At the RPBE + Boltzmann transport level, NRe3 (#187) (remark: the same calculation in r2SCAN missed its lab check) shows a phonon-limited resistivity at 295 K (along a) of 18.2 μΩ cm, a phonon-limited resistivity at 295 K (along c) of 11.4 μΩ cm and a phonon-limited resistivity at 295 K (averaged over directions) of 15.2 μΩ cm. According to PBEsol + Boltzmann transport, FeSi-type AlPd (remark: the same calculation in r2SCAN missed its lab check) has a phonon-limited resistivity at 295 K of 13.4 μΩ cm, a phonon-limited resistivity at 373 K of 17.4 μΩ cm and a phonon-limited resistivity at 673 K of 32.1 μΩ cm. According to r2SCAN + Boltzmann transport with electron-phonon scattering, ε-H2Ti (remark: this method missed its lab check) has a phonon-limited resistivity at 295 K (along a) of 24.2 μΩ cm, a phonon-limited resistivity at 295 K (along c) of 22.9 μΩ cm, a phonon-limited resistivity at 295 K (from the conductivity's mean over directions) of 23.7 μΩ cm and an electron mean free path at 295 K, as ρλ over the phonon-limited resistivity of 6.50 nm. According to RPBE + Boltzmann transport with electron-phonon scattering, B2 RhGa (Pm-3m) (remark: the same calculation in r2SCAN missed its lab check) has a phonon-limited resistivity at 295 K of 14.5 μΩ cm and an electron mean free path at 295 K, as ρλ over the phonon-limited resistivity of 9.86 nm. At the r2SCAN+SOC + Boltzmann transport level, YRu2Si2 (I4/mmm) (remark: the same calculation in r2SCAN missed its lab check) shows a phonon-limited resistivity at 295 K (along a) of 18.6 μΩ cm, a phonon-limited resistivity at 295 K (along c) of 11.2 μΩ cm and a phonon-limited resistivity at 295 K (averaged over directions) of 15.2 μΩ cm. At the PBEsol + Boltzmann transport level, CaZn2Al2 (I4/mmm) (remark: the same calculation in r2SCAN missed its lab check) shows a phonon-limited resistivity at 295 K (along a) of 7.55 μΩ cm, a phonon-limited resistivity at 295 K (along c) of 10.0 μΩ cm and a phonon-limited resistivity at 295 K (averaged over directions) of 8.22 μΩ cm. According to r2SCAN + Boltzmann transport with electron-phonon scattering, fluorite-type PtAl2 (Fm-3m) (remark: this method missed its lab check) has a phonon-limited resistivity at 295 K of 6.75 μΩ cm and an electron mean free path at 295 K, as ρλ over the phonon-limited resistivity of 12.1 nm. At the PBEsol + Boltzmann transport level, NaTl-type LiZn (Fd-3m) (remark: the same calculation in r2SCAN missed its lab check) shows a phonon-limited resistivity at 295 K of 7.07 μΩ cm, a phonon-limited resistivity at 373 K of 9.21 μΩ cm and a phonon-limited resistivity at 673 K of 17.2 μΩ cm. According to r2SCAN+SOC + Boltzmann transport, bcc Mo has a phonon-limited resistivity at 295 K of 5.36 μΩ cm, a phonon-limited resistivity at 373 K of 7.00 μΩ cm and a phonon-limited resistivity at 673 K of 13.2 μΩ cm. At the r2SCAN + Boltzmann transport level, tetragonal Mo5Si3 (#140) (remark: this method missed its lab check; the mean free path is too short for Boltzmann transport to be reliable) shows a phonon-limited resistivity at 295 K (along a) of 39.7 μΩ cm, a phonon-limited resistivity at 295 K (along c) of 47.9 μΩ cm and a phonon-limited resistivity at 295 K (averaged over directions) of 42.1 μΩ cm. At the r2SCAN + Boltzmann transport with electron-phonon scattering level, NiAs-type PdSb (remark: this method missed its lab check) shows a phonon-limited resistivity at 295 K (along a) of 14.0 μΩ cm, a phonon-limited resistivity at 295 K (along c) of 15.7 μΩ cm, a phonon-limited resistivity at 295 K (from the conductivity's mean over directions) of 14.5 μΩ cm and an electron mean free path at 295 K, as ρλ over the phonon-limited resistivity of 7.07 nm. At the r2SCAN + Boltzmann transport with electron-phonon scattering level, CrB-type SrSi (Cmcm) (axes c < a < b) (remark: this method missed its lab check) shows a phonon-limited resistivity at 295 K (along a) of 49.8 μΩ cm, a phonon-limited resistivity at 295 K (along b) of 96.8 μΩ cm, a phonon-limited resistivity at 295 K (along c) of 23.8 μΩ cm, a phonon-limited resistivity at 295 K (from the conductivity's mean over directions) of 41.4 μΩ cm and an electron mean free path at 295 K, as ρλ over the phonon-limited resistivity of 10.3 nm. At the PBEsol + Boltzmann transport level, CsCl-type AgLi (remark: the same calculation in r2SCAN missed its lab check) shows a phonon-limited resistivity at 295 K of 7.14 μΩ cm, a phonon-limited resistivity at 373 K of 9.18 μΩ cm and a phonon-limited resistivity at 673 K of 16.7 μΩ cm. At the RPBE + Boltzmann transport with electron-phonon scattering level, LaPt (#63) (a < c < b) (remark: the same calculation in r2SCAN missed its lab check) shows a phonon-limited resistivity at 295 K (along a) of 17.7 μΩ cm, a phonon-limited resistivity at 295 K (along b) of 23.6 μΩ cm, a phonon-limited resistivity at 295 K (along c) of 12.7 μΩ cm, a phonon-limited resistivity at 295 K (from the conductivity's mean over directions) of 16.9 μΩ cm and an electron mean free path at 295 K, as ρλ over the phonon-limited resistivity of 7.03 nm. According to PBEsol + Boltzmann transport with electron-phonon scattering, Cu3Au-type Cu3Pt (remark: the same calculation in r2SCAN missed its lab check) has a phonon-limited resistivity at 295 K of 3.33 μΩ cm and an electron mean free path at 295 K, as ρλ over the phonon-limited resistivity of 25.9 nm. According to PBEsol + Boltzmann transport, Nb2AlC MAX phase (P63/mmc) (remark: the same calculation in r2SCAN missed its lab check) has a phonon-limited resistivity at 295 K (along a) of 12.0 μΩ cm, a phonon-limited resistivity at 295 K (along c) of 53.0 μΩ cm and a phonon-limited resistivity at 295 K (averaged over directions) of 16.2 μΩ cm. According to RPBE + Boltzmann transport, C14 Laves phase LuOs2 (remark: the same calculation in r2SCAN missed its lab check; the mean free path is too short for Boltzmann transport to be reliable) has a phonon-limited resistivity at 295 K (along a) of 115 μΩ cm, a phonon-limited resistivity at 295 K (along c) of 45.2 μΩ cm and a phonon-limited resistivity at 295 K (averaged over directions) of 76.0 μΩ cm. According to PBEsol + Boltzmann transport, In2LiRu (#225) (remark: the same calculation in r2SCAN missed its lab check) has a phonon-limited resistivity at 295 K of 10.1 μΩ cm, a phonon-limited resistivity at 373 K of 13.0 μΩ cm and a phonon-limited resistivity at 673 K of 24.0 μΩ cm. According to PBEsol + Boltzmann transport with electron-phonon scattering, CsCl-type CdLu (remark: the same calculation in r2SCAN missed its lab check) has a phonon-limited resistivity at 295 K of 18.6 μΩ cm and an electron mean free path at 295 K, as ρλ over the phonon-limited resistivity of 6.17 nm. According to RPBE + Boltzmann transport, NPV3 (#63) (remark: the same calculation in r2SCAN missed its lab check; the phonons aren't converged; the mean free path is too short for Boltzmann transport to be reliable) has a phonon-limited resistivity at 295 K (along a) of 92.9 μΩ cm, a phonon-limited resistivity at 295 K (along b) of 139 μΩ cm, a phonon-limited resistivity at 295 K (along c) of 66.0 μΩ cm and a phonon-limited resistivity at 295 K (averaged over directions) of 90.6 μΩ cm. At the r2SCAN + Boltzmann transport level, beta-BMo (#63) (remark: this method missed its lab check) shows a phonon-limited resistivity at 295 K (along a) of 15.8 μΩ cm, a phonon-limited resistivity at 295 K (along b) of 12.3 μΩ cm, a phonon-limited resistivity at 295 K (along c) of 10.4 μΩ cm and a phonon-limited resistivity at 295 K (averaged over directions) of 12.5 μΩ cm. According to PBEsol + Boltzmann transport with electron-phonon scattering, ScCu2 (I4/mmm) (remark: the same calculation in r2SCAN missed its lab check) has a phonon-limited resistivity at 295 K (along a) of 11.2 μΩ cm, a phonon-limited resistivity at 295 K (along c) of 13.6 μΩ cm, a phonon-limited resistivity at 295 K (from the conductivity's mean over directions) of 11.9 μΩ cm and an electron mean free path at 295 K, as ρλ over the phonon-limited resistivity of 11.3 nm. According to r2SCAN + Boltzmann transport, LaOs2Si2 (I4/mmm) (remark: this method missed its lab check) has a phonon-limited resistivity at 295 K (along a) of 27.0 μΩ cm, a phonon-limited resistivity at 295 K (along c) of 11.2 μΩ cm and a phonon-limited resistivity at 295 K (averaged over directions) of 18.4 μΩ cm. According to PBEsol + Boltzmann transport with electron-phonon scattering, B2 RhZn (remark: the same calculation in r2SCAN missed its lab check) has a phonon-limited resistivity at 295 K of 5.04 μΩ cm and an electron mean free path at 295 K, as ρλ over the phonon-limited resistivity of 14.3 nm. According to r2SCAN+SOC + Boltzmann transport, LiPt (#187) (remark: the same calculation in r2SCAN missed its lab check) has a phonon-limited resistivity at 295 K (along a) of 4.23 μΩ cm, a phonon-limited resistivity at 295 K (along c) of 14.0 μΩ cm and a phonon-limited resistivity at 295 K (averaged over directions) of 5.51 μΩ cm. At the PBEsol + Boltzmann transport level, fully lithiated graphite (C6Li) (remark: the same calculation in r2SCAN missed its lab check) shows a phonon-limited resistivity at 295 K (along a) of 2.46 μΩ cm, a phonon-limited resistivity at 295 K (along c) of 18.5 μΩ cm and a phonon-limited resistivity at 295 K (averaged over directions) of 3.47 μΩ cm. At the r2SCAN + Boltzmann transport with electron-phonon scattering level, 1T-RhTe2 (remark: this method missed its lab check; without dispersion, so weakly bound layers or chains may lie too far apart) shows a phonon-limited resistivity at 295 K (along a) of 32.5 μΩ cm, a phonon-limited resistivity at 295 K (along c) of 64.8 μΩ cm, a phonon-limited resistivity at 295 K (from the conductivity's mean over directions) of 39.0 μΩ cm and an electron mean free path at 295 K, as ρλ over the phonon-limited resistivity of 3.54 nm. According to PBEsol + Boltzmann transport, Ti3SiC2 (P63/mmc) (remark: the same calculation in r2SCAN missed its lab check) has a phonon-limited resistivity at 295 K (along a) of 14.1 μΩ cm, a phonon-limited resistivity at 295 K (along c) of 19.0 μΩ cm and a phonon-limited resistivity at 295 K (averaged over directions) of 15.4 μΩ cm. At the PBEsol + Boltzmann transport with electron-phonon scattering level, purple gold (Al2Au) (remark: the same calculation in r2SCAN missed its lab check) shows a phonon-limited resistivity at 295 K of 5.74 μΩ cm and an electron mean free path at 295 K, as ρλ over the phonon-limited resistivity of 17.6 nm. According to r2SCAN + Boltzmann transport with electron-phonon scattering, CrGa4 (#229) (remark: this method missed its lab check) has a phonon-limited resistivity at 295 K of 22.4 μΩ cm and an electron mean free path at 295 K, as ρλ over the phonon-limited resistivity of 48.7 nm. According to RPBE + Boltzmann transport, hexagonal B2Re (remark: the same calculation in r2SCAN missed its lab check) has a phonon-limited resistivity at 295 K (along a) of 13.1 μΩ cm, a phonon-limited resistivity at 295 K (along c) of 3.05 μΩ cm and a phonon-limited resistivity at 295 K (averaged over directions) of 6.25 μΩ cm. At the PBEsol + Boltzmann transport level, γ2′-AuCd (remark: the same calculation in r2SCAN missed its lab check) shows a phonon-limited resistivity at 295 K (along a) of 5.25 μΩ cm, a phonon-limited resistivity at 295 K (along b) of 6.44 μΩ cm, a phonon-limited resistivity at 295 K (along c) of 6.40 μΩ cm and a phonon-limited resistivity at 295 K (averaged over directions) of 5.98 μΩ cm.